First-principles data

HSE06 hybrid DFT run on CuBSe2 (Pna21) finished: enthalpy of formation = -0.25 eV/atom
DFT (PBEsol) run on ScVB4 (P6/mmm), (11-20) facet, 6.0 Å film finished: E_vac − EF = 4.61 eV